Computed values

Task: estimate the PBEsol ΔSCF on r²SCAN+rVV10 geometries result for a surface C atom (bonded to 3 Si, and to C of the adsorbate; 0.1 Å above the adsorbate-free surface's top heavy atom) beside intact adsorbed acetic acid on bare 4H-SiC(11-20) (coverage 0.93 per nm²) (remark: at best metastable, as a reacted form is lower).
Answer: core-level C 1s binding energy (from the vacuum level of the adsorbate-free surface, calibrated to one measured line) 289.21 eV and core-level C 1s binding-energy shift (relative to the substrate's own line) 1.11 eV